First-principles data

single tin adatom at an A-type step, with its square microfacet, on Rh(111) by PBEsol (remark: the same calculation in r2SCAN+rVV10 missed its lab check on barriers) → hopping barrier on the upper terrace 0.129 eV, hopping barrier along the step's foot 0.468 eV, barrier for descending the step by a hop, from its upper edge 0.464 eV, Ehrlich-Schwoebel barrier by a hop (descent saddle less terrace saddle) 0.405 eV, barrier for descending the step by exchange, from its upper edge 0.769 eV, Ehrlich-Schwoebel barrier by exchange (descent saddle less terrace saddle) 0.710 eV
β-Si3N4, Tc-for-Si substitution, -2 charge state, S = 1/2, symmetry close to C1 by DD-PBE0 on HSE06 geometries → net spin on all the N atoms 0.20 electrons, net spin on all the Si atoms 0.07 electrons, net spin on all the Tc atoms 0.73 electrons
GaN, Na-for-Ga substitution, q = +1, spin state 2S = 3 by r²SCAN (remark: sensitive to a small gap between the defect's levels) → stretching force constant between Na and N (the 3 nearest N) 3.8 eV/Å², stretching force constant between Na and N (the 4th nearest N) 2.9 eV/Å²
the gas-phase protolysis Ni(CH2CHCH2)Cp + HN(CH3)2 → Ni(N(CH3)2)Cp + CH3CHCH2 by ωB97X-D3(BJ) → reaction entropy at 298 K and 1 bar 36.1 J/(mol K), zero-point contribution to the reaction enthalpy -7.4 kJ/mol
gaseous SeI4, name: selenium tetraiodide by binary-encounter-Bethe (BEB) theory on G0W0 levels//ωB97X-D3(BJ) (remark: not checked against measurements) → total electron-impact ionization cross section at 70 eV 27.0 Å², total electron-impact ionization cross section at 100 eV 24.4 Å², total electron-impact ionization cross section at 200 eV 17.4 Å², total electron-impact ionization cross section at 500 eV 9.39 Å², total electron-impact ionization cross section at 1000 eV 5.50 Å²
single bismuth adatom at an A-type step, with its square microfacet, on Zn(0001) by RPBE (remark: the same calculation in r2SCAN+rVV10 missed its lab check on barriers) → hopping barrier on the upper terrace 0.088 eV, hopping barrier along the step's foot 0.440 eV, barrier for descending the step by a hop, from its upper edge 0.046 eV, Ehrlich-Schwoebel barrier by a hop (descent saddle less terrace saddle) -0.042 eV, barrier for descending the step by exchange, from its upper edge 0.046 eV, Ehrlich-Schwoebel barrier by exchange (descent saddle less terrace saddle) -0.042 eV
second intermediate in Zr–O bond cleavage of Zr(OH)3-OZr(OH)3 (ZrO2 cluster model) by H3PO4 in water, 2 further explicit waters, etchant at 1 mol/L, a path on which the metal first binds the new group; at this point: with the bond whole and a new group other than water on the metal by ωB97M-V/SMD//B3LYP-D4 → Zr-O Wiberg bond order (bond to the leaving group) 0.55, intrinsic atomic orbital charge on the central Zr 1.82 e, intrinsic atomic orbital charge on the leaving O -0.81 e
CF on S's site in free-standing monolayer 2H-WS2 by rev-vdW-DF2 → most stable charge with Fermi level in mid gap -1 e
otherwise hydrogen-terminated Ge(001) 2x1 surface, reaction GeH3C4H9(g) → GeH2C4H9* + H* (dissociative adsorption) at the two atoms of one dimer (bare Ge and bare Ge), 2.56 nm² surface cell by r2SCAN+rVV10 → length of the new Ge-Ge bond in the product 2.43 Å, length of the new H-Ge bond in the product 1.54 Å
layered hexagonal GaN co-doped with 25 cat% Be and 25 cat% Hf, held flat, fully relaxed Ga24Be12Hf12N48 supercell, one special quasi-random structure by PBEsol (remark: the same calculation in HSE06 missed its lab check) → calculated band gap (counting any defect levels) 1.08 eV
2×1-reconstructed Si(100) surface with each dimer atom capped by a single hydrogen atom, reaction Si-H* + InCp → Si-In* + CpH (ligand exchange on a hydrogen-ended surface), 1.18 nm² supercell by transition-state theory on r2SCAN+rVV10 (remark: not checked against measurements) → log10 of the rate of crossing the barrier in s⁻¹ (from the gas at 1 Torr, per free site, 100 °C) -9.8, log10 of the rate of crossing the barrier in s⁻¹ (from the gas at 1 Torr, per free site, 200 °C) -7.3, log10 of the rate of crossing the barrier in s⁻¹ (from the gas at 1 Torr, per free site, 300 °C) -5.6, log10 of the rate of crossing the barrier in s⁻¹ (from the gas at 1 Torr, per free site, 400 °C) -4.4, log10 of the rate constant of crossing the barrier in s⁻¹ (from the adsorbed state, 100 °C) -2.8, log10 of the rate constant of crossing the barrier in s⁻¹ (from the adsorbed state, 200 °C) 0.5
interstitial Ge in amorphous Ta3N5, q = +4, mean over supercells by r²SCAN (remark: a learned potential made the glass) → Bader charge of Ge (at the transition state of migration) 1.88 e, net spin moment (at the transition state of migration) 0.0 μB, distance from Ge to its nearest atom (at the transition state of migration) 1.77 Å, strain energy of the glass (at the transition state of migration) 5.53 eV
bixbyite Y2O3, Ca–N complex (Ca_Y–N_O), charge -1, spin 1/2, on the Y site with 6 O at a mean 2.28 Å, about C1 symmetry, nucleus: O with 3 Y at 2.21 to 2.29 Å and 1 Ca at 2.38 Å, 3.1 Å from the atom with the most spin by HSE06 → isotropic ¹⁷O hyperfine coupling a -2.42 MHz, axial ¹⁷O hyperfine coupling b (A∥ = a + 2b) -2.04 MHz, quadrupole coupling eQVzz/h of ¹⁷O -0.95 MHz, field-gradient asymmetry η 0.46, net spin on the atom (in its Voronoi cell) 0.011 electrons, net p spin on the atom (in its PAW sphere) 0.009 electrons
clean Cu(111), N atom (in NH2; bonded to 2 H, and to 2 Cu of the surface) of the adsorbed product of the step NH3 → NH2* + H* (NH3 dissociates at a bond to H), coverage = 1.14/nm2 by PBEsol ΔSCF on r2SCAN+rVV10 geometries (remark: not checked against measurements; the product may have lower forms) → core-level N 1s binding-energy shift (relative to N bonded to 3 H in gaseous NH3, after adding the adsorbate-free surface's work function) -2.95 eV
MgO, S-for-O substitution, +3 charge state, S = 1/2, symmetry close to C1 by DD-PBE0 on HSE06 geometries (remark: this charge is never the stable one) → net spin on all the Mg atoms 0.02 electrons, net spin on all the O atoms 0.59 electrons, net spin on all the S atoms 0.39 electrons
gaseous MeOCH2CH2OMe, name: 1,2-dimethoxyethane by binary-encounter-Bethe (BEB) theory on G0W0 levels//ωB97X-D3(BJ) (remark: not checked against measurements) → total electron-impact ionization cross section at 12 eV 0.308 Å², total electron-impact ionization cross section at 15 eV 1.44 Å², total electron-impact ionization cross section at 20 eV 4.42 Å², total electron-impact ionization cross section at 30 eV 9.32 Å², total electron-impact ionization cross section at 50 eV 13.7 Å², total electron-impact ionization cross section at 70 eV 14.9 Å²
amorphous multicomponent oxide with In, Ga and Zn cations in a mole ratio of 3:2:1, O atom (neighbours Ga at 1.85 Å (which has 4 O), In at 2.05 Å (5 O), In at 2.12 Å (6 O)), quenched structure 4, no defects, broadening of 1 eV, energy axis shifted so the ZnO peak matches experiment by LAK with a full core hole on r2SCAN geometries (remark: such values missed their lab check; a learned potential made the glass) → onset of the O K-edge absorption (where the cross-section reaches 0.25 Mb) 531.92 eV, centroid of the O K-edge absorption (over 528 to 548 eV) 538.54 eV, peak energy of the O K-edge absorption (1st of 2 peaks) 534.0 eV, peak energy of the O K-edge absorption (2nd of 2 peaks) 538.7 eV
tetragonal InAlP2 [P-4m2], interstitial Ti by r²SCAN → distance from the Ti atom to its nearest neighbour, P (charge +4) 2.35 Å, distance from the Ti atom to its nearest neighbour, P (charge +3) 2.39 Å, distance from the Ti atom to its nearest neighbour, P (charge +2) 2.41 Å, distance from the Ti atom to its nearest neighbour, Al (charge +1) 2.63 Å, distance from the Ti atom to its nearest neighbour, P (charge 0) 2.53 Å
the reaction Ti(N(CH3)2)3(Cp)* → Ti(N(CH3)2)2(Cp)* + N(CH3)2* on Si-terminated C54-TiSi2(111) precovered with 8.8 Cl per nm², 1.82 nm² cell by harmonic transition-state theory on rev-vdW-DF2 (remark: this method missed its lab check on clean surfaces' barriers; the surface itself rearranges; counts from the reactant's rearranged layer; the top may be too high, as its layer is in a higher form than the reactant's; may include a further rebuilding of the surface; any barrier to entering the layer is left out; may be too fast, as any rise to the separated fragments isn't counted) → log10 of the reaction probability per collision from the gas (300 °C, if the layer doesn't block it) -10.6
RuF5* → RuF4* + F* step on CsCl-type RuSi(110) with Ru/Si termination and a N(CH3)2 precoverage of 3.1 nm⁻², surface cell area 0.97 nm² by harmonic transition-state theory on r2SCAN+rVV10//rev-vdW-DF2 (remark: the same calculation in rev-vdW-DF2 missed its lab check on clean surfaces' barriers; an adsorbed state may be short-lived; the saddle has no imaginary mode on a rigid slab; may be too fast, as any rise to the separated fragments isn't counted) → log10 of the forward rate constant in s⁻¹ (200 °C) 11.6, log10 of the forward rate constant in s⁻¹ (300 °C) 11.8, log10 of the forward rate constant in s⁻¹ (400 °C) 12.0
an antiparallel bilayer of GaSe-type InTe sliding from AbbA BaaB to AbbA CbbC stacking, sites lettered from the bottom, anions in capitals by r2SCAN+rVV10 (remark: not checked against measurements) → interlayer binding energy (in AbbA CbbC stacking) 14.12 meV/Å², sliding barrier (out of AbbA CbbC stacking) 22.12 meV per unit cell, sliding barrier per area (out of AbbA CbbC stacking) 1.383 meV/Å², sliding barrier (out of AbbA BaaB stacking) 21.56 meV per unit cell, peak interlayer shear stress (out of AbbA CbbC stacking) 294 MPa
a free-standing (101) film of 8 cation layers cut from polar orthorhombic (Pca21) Hf0.5Zr0.5O2, polar axis c, Hf and Zr in alternate planes, with 3 × (O replaced by 2 F) on each face per 37 Å² cell by r2SCAN+rVV10 (remark: not checked against measurements; includes the effect of the field from its faces' net charge; it may have no barrier to the lower form; only metastable) → excess energy per surface area (mean of both faces, relative to the crystal and free HF and H2O at 0 K) -0.847 J/m², energy relative to the bulk monoclinic (P21/c) phase and free HF and H2O at 0 K -204.4 meV per cation, energy above the lowest structure found for this film 39 meV per cation
the reaction CCCCC* → CCC* + C2* on Al/Cu-terminated θ-CuAl2(101) by RPBE//rev-vdW-DF2 (remark: the surface itself rearranges) → activation barrier from the adsorbed reactant 1.82 eV
α-quartz SiO2(10-10) with a vicinal silanol density of 7.6 nm⁻², etch step (*O)3SiF + HF(g) → (*O)2SiF2 + *OH (HF breaking the Si-O back bond), 1.31 nm² surface cell by r2SCAN+rVV10 → length of the new Si-F bond in the product 1.59 Å, length of the new O-H bond in the product 0.97 Å
tetragonal ZrSiO4 [I4_1/amd], P-for-Si substitution, spin-polarized, total moment 1 μB at charge state -2 and 0 μB at charge state -3, not the lowest-energy structure but a metastable one at charge state -2 by HSE06 (remark: it has rearranged away from the named sites; one charge is never the lowest (negative U)) → transition level above valence band (-2/-3) 4.96 eV, transition level below conduction band (-2/-3) 1.50 eV
orthorhombic HfO2 [Pca2_1], Ti–vacancy complex (Ti_Hf–V_O), +1 charge state, spin-1/2, at the O site with 4 Hf neighbors at an average distance of 2.18 Å, near-C1 symmetry by r2SCAN on HSE06 geometries (remark: the electron may be partly the host's own) → net spin on all the Hf atoms 0.06 electrons, net spin on all the O atoms 0.13 electrons, net spin on all the Ti atoms 0.81 electrons
acidic hydrolytic cleavage of the Hf-O bond joining HfF3 and OSi(OH)3 by H3O⁺ in aqueous solution, as a cluster model of hafnium silicate, hydrolysis reaction, 3 additional explicit waters, etchant concentration 1 mol/L by ωB97M-V/SMD//B3LYP-D4 (remark: this method missed its lab check; B3LYP-D4 and ωB97M-V disagree, so the saddle may be misplaced; the metal has fewer neighbors than in many solids, so may react far more easily than its film; the metal may hold too few waters; ωB97M-V's barriers on metals are below measured ones; forms with a further bridge, which can be much lower, were left out) → gas-phase electronic part of the Gibbs energy barrier at 25 °C -20.8 kJ/mol, continuum solvation part of the Gibbs energy barrier at 25 °C 26.6 kJ/mol, thermal enthalpy part of the Gibbs energy barrier at 25 °C -1.2 kJ/mol, entropic (-TΔS) part of the Gibbs energy barrier at 25 °C 4.5 kJ/mol
perovskite-structured LaLuO3, monodomain epitaxial (111) film, misfit strain +2%, P21/c symmetry, a ≤ b ≤ c in pseudocubic notation, at 0 K and constant strain by r2SCAN+rVV10 with PBEsol's Born charges and ε∞ (remark: not checked against measurements) → permittivity between fields of ±1 MV/cm (normal to the film) 31.1, polarization induced by 1 MV/cm (normal to the film) 2.66 μC/cm², energy density stored at 1 MV/cm (normal to the film) 1.35 J/cm³
fluorinated (-111) surface of monoclinic ZrO2 (18.0 F per nm²), etch step *ZrF4 + *O + HF(g) + HF(g) → *ZrF4-F + *O-H + HF(g) (HF splitting its H-F bond over ZrF4 and O, with a second HF as the proton's relay), site Zr initially bonded to O at 1.97, 1.99, 2.24 Å and F at 2.02, 2.07, 2.16, 2.36 Å, 1.33 nm² cell by HSE06-D3(BJ)//r2SCAN+rVV10 (remark: the surface is metastable, as it has a lower form) → lowest unoccupied level of the slab (after the step, with any gaseous product gone, relative to vacuum) -4.86 eV
interstitial Re in amorphous Ti47N33O20, seeded in the largest open-volume sites and relaxed, site-averaged by r²SCAN (remark: a learned potential made the glass) → Bader charge of Re (at the easiest hop's saddle) -0.04 e, Bader volume of Re (at the easiest hop's saddle) 19.7 Å³, magnetic moment of Re (at the easiest hop's saddle) 0 μB, distance from Re to its nearest atom (at the easiest hop's saddle) 2.05 Å
Al(CH3)2 adsorbate on Al-terminated Al3Ta(110) bearing 17.9 Ta atoms nm⁻², surface cell area 1.4 nm² by optB88-vdW//rev-vdW-DF2 (remark: the same calculation in rev-vdW-DF2 missed its lab check on clean surfaces) → formation energy (against Al(s), CH4(g) and H2(g)) -1.23 eV, change in adsorption energy from the clean surface (positive if weaker) -1.78 eV
Mn2 cluster on Ag(111), energetically preferred flat adsorption geometry by r2SCAN+rVV10 (remark: its magnetic state differs between methods) → shortest Mn-Mn distance within the cluster 2.77 Å, shortest distance to a surface Ag atom 2.71 Å, net Bader charge on the cluster 0.92 e, net Hirshfeld spin moment on the cluster 0.0 μB, adhesion energy against the free cluster frozen in this shape (positive if bound) 3.75 eV